{"compound": "ordered Hf₀.₂₅Zr₀.₇₅O₂", "space_group": "R3̄m", "method": "MACE-MPA-0 (machine-learned potential)", "remark": "without LO-TO splitting", "top zone-centre optical mode [cm^-1]": 648}
{"compound": "TiNiTe₄ (titanium nickel telluride)", "space_group": "P2/m", "method": "MACE-MPA-0 (machine-learned potential)", "remark": "without LO-TO splitting", "top zone-centre optical mode [cm^-1]": 216}
{"compound": "ordered GaP₀.₂₅As₀.₇₅", "space_group": "Amm2", "system": "(001)-plane biaxial strain: -3%", "method": "PET-OMat-S (machine-learned potential)", "remark": "without LO-TO splitting", "top zone-centre optical mode [cm^-1]": 337}
{"compound": "Ge3Si", "space_group": "P-4m2", "system": "+4.5% shear strain between [100] and [001]", "method": "Tersoff (force field)", "remark": "without LO-TO splitting", "top zone-centre optical mode [cm^-1]": 440}
{"compound": "Co-Ag-Al compound Co₂AgAl", "space_group": "Fm3̄m", "method": "EAM (force field)", "remark": "without LO-TO splitting", "top zone-centre optical mode [cm^-1]": 260}
{"compound": "MoTe2", "system": "sheet", "method": "MS2", "remark": "without LO-TO splitting", "top zone-centre optical mode [cm^-1]": 300}
{"compound": "half-Heusler NiMnSb", "space_group": "F4̄3m", "method": "GGA-PBEsol", "remark": "without LO-TO splitting", "top zone-centre optical mode [cm^-1]": 242}
{"compound": "ZnSc₂O₄ spinel", "method": "r²SCAN", "remark": "without LO-TO splitting", "top zone-centre optical mode [cm^-1]": 634}